Computed values

trigonal HfCoCuAl [P-3m1, no. 164] / r²SCAN / largest magnetic moment from the spin density integrated over an atomic sphere: 0.99 μ_B